Calculated properties

[GGA-PBEsol] D022 Al3Hf in I4/mmm, no. 139, D022 structure: lattice constant a = 3.9128 Å, c lattice constant = 8.8338 Å [measured: a = 3.893, c = 8.925 Å (D022)]
[r²SCAN] polar orthorhombic (Pca21) ZrO2 with Gd on 6.25% of the cation sites and compensating vacancies on 1.56% of the O sites, (001) film at 0% biaxial strain, one quasi-random Zr30Gd2O63 cell (remark: not checked against measurements): a = 5.292 Å, unit-cell parameter b = 5.099 Å, c-axis lattice constant = 5.139 Å
[GGA-PBEsol] polar orthorhombic (Pca21) Hf0.5Zr0.5O2 with Co on 6.25% of the cation sites and compensating vacancies on 3.12% of the O sites, stress-free, one quasi-random Hf15Zr15Co2O62 cell (remark: not checked against measurements): a = 5.218 Å, unit-cell parameter b = 5.033 Å, c-axis lattice constant = 5.069 Å
[GGA-PBEsol] polar o-Hf0.5Zr0.5O2 with 6.25% of the cations replaced by Si, (111) film at -2% biaxial strain, one quasi-random Hf15Zr15Si2O64 cell (remark: not checked against measurements): a = 5.252 Å, unit-cell parameter b = 4.969 Å, c-axis lattice constant = 5.004 Å
[r2SCAN+rVV10] rutile TiO2 with 2 Al_Ti and 1 V_O per 16-f.u. cell, lowest arrangement found, (110) film at 0% biaxial strain, space group Fmm2, the ideal rutile cell's axes a ≤ b (remark: not checked against measurements; for one orientation of the dopants): lattice constant a = 4.568 Å, b lattice parameter = 4.568 Å, c lattice parameter = 2.941 Å, cell volume per formula unit = 30.68 Å3, max. cell-angle deviation from 90° = 1.1 deg
[r²SCAN] polar orthorhombic (Pca21) Hf0.5Zr0.5O2 with Se on 3.12% of the anion sites, stress-free, one quasi-random Hf16Zr16O62Se2 cell (remark: not checked against measurements): a = 5.303 Å, unit-cell parameter b = 5.100 Å, c-axis lattice constant = 5.104 Å
[GGA-PBEsol] wurtzite AlN with 8.33% Mg and 8.33% Zr on the cation sublattice, (0001) film at +2% biaxial strain, one quasi-random Al40Mg4Zr4N48 cell (remark: not checked against measurements): a = 3.246 Å, c-axis lattice constant = 4.917 Å
[GGA-PBEsol] TiO2 (anatase, 16 f.u.) with Y on 1 of the Ti sites and 1 H in interstitial positions, lowest arrangement found, stress-free, space group Pm, the ideal anatase cell's axes a ≤ b (remark: not checked against measurements): lattice constant a = 3.790 Å, b lattice parameter = 3.795 Å, c lattice parameter = 9.735 Å, cell volume per formula unit = 35.01 Å3, max. cell-angle deviation from 90° = 0.4 deg
[GGA-PBEsol] anatase polymorph of TiO2 with 1 Y and 1 Ta incorporated substitutionally at Ti sites for every 8 formula units, lowest arrangement found, stress-free, space group P1, the ideal anatase cell's axes a ≤ b (remark: not checked against measurements): lattice constant a = 3.784 Å, b lattice parameter = 3.843 Å, c lattice parameter = 10.094 Å, cell volume per formula unit = 36.70 Å3, max. cell-angle deviation from 90° = 0.4 deg
[r2SCAN+rVV10] zinc blende GaN co-doped with 8.33% Sr and 8.33% Sn on the cation sites, stress-free, one quasi-random Ga40Sr4Sn4N48 cell (remark: not checked against measurements): a = 4.608 Å
[r2SCAN+rVV10] wurtzite GaN with 16.7% Mg and 16.7% Si on the cation sublattice, (0001) film at 0% biaxial strain, one quasi-random Ga32Mg8Si8N48 cell (remark: not checked against measurements): a = 3.165 Å, c-axis lattice constant = 5.125 Å
[HSE] P-doped wurtzite AlN (4.17% anion substitution), stress-free, Al48P2N46 cell (remark: not checked against measurements): a = 3.136 Å, c-axis lattice constant = 5.015 Å
[LDA] rock salt-type AlN:Sc (37.5% of cations), stress-free, one quasi-random Al30Sc18N48 cell: a = 4.195 Å
[LDA] layered h-GaN (constrained to planar sheets), clamped to the wurtzite phase's (0001) plane at -3% biaxial strain (remark: not checked against measurements): a = 3.058 Å, c-axis lattice constant = 5.804 Å
[LDA] layered hexagonal (held flat) AlN with Hf on 8.33% of the cation sites and C on 8.33% of the anion sites, stress-free, one quasi-random Al44Hf4C4N44 cell (remark: not checked against measurements): a = 3.320 Å, c-axis lattice constant = 4.195 Å
[LDA] polar orthorhombic (Pca21) HfO2 with Pb on 3.12% of the cation sites and compensating vacancies on 1.56% of the O sites, stress-free, one quasi-random Hf31PbO63 cell (remark: not checked against measurements): a = 5.197 Å, unit-cell parameter b = 4.973 Å, c-axis lattice constant = 5.015 Å
[GGA-PBEsol] rs-MgO (16-f.u. supercell, 1 Mg replaced with Be), stress-free, space group R3m, pseudocubic axes a ≤ b ≤ c (remark: not checked against measurements): lattice constant a = 4.197 Å, b lattice parameter = 4.197 Å, c lattice parameter = 4.197 Å, cell volume per formula unit = 18.48 Å3, max. cell-angle deviation from 90° = 0.2 deg
[LDA] La,Y-codoped polar orthorhombic (Pca2_1) Hf0.5Zr0.5O2 with La on 3.12% and Y on 3.12% of the cation sites and compensating vacancies on 1.56% of the O sites, stress-free, one quasi-random Hf15Zr15LaYO63 cell (remark: not checked against measurements): a = 5.214 Å, unit-cell parameter b = 5.013 Å, c-axis lattice constant = 5.046 Å
[r²SCAN] hexagonal Laves phase TaCr2: lattice constant a = 4.869 Å, c lattice constant = 7.991 Å [measured: a = 4.925, c = 8.062 Å (MgZn2 type (C14), high-temperature form)]
[r²SCAN] wurtzite GaN with 16.7% Ca and 16.7% Ge on the cation sublattice, stress-free, one quasi-random Ga32Ca8Ge8N48 cell (remark: not checked against measurements): a = 3.275 Å, c-axis lattice constant = 5.276 Å
[HSE] wurtzite GaN with 4.17% Mg and 4.17% Zr on the cation sublattice, stress-free, one quasi-random Ga44Mg2Zr2N48 cell (remark: not checked against measurements): a = 3.210 Å, c-axis lattice constant = 5.192 Å
[r²SCAN] wurtzite AlN with Sc on 16.7% of the cation sites, stress-free, one quasi-random Al40Sc8N48 cell: a = 3.184 Å, c-axis lattice constant = 5.007 Å
[GGA-PBEsol] zinc blende GaN co-doped with 4.17% Ca and 4.17% Si on the cation sites, stress-free, one quasi-random Ga44Ca2Si2N48 cell (remark: not checked against measurements): a = 4.513 Å
[r2SCAN+rVV10] rock salt-type Ga0.75Sc0.25N:Al (33.3% of cations), stress-free, one quasi-random Ga20Al16Sc12N48 cell: a = 4.238 Å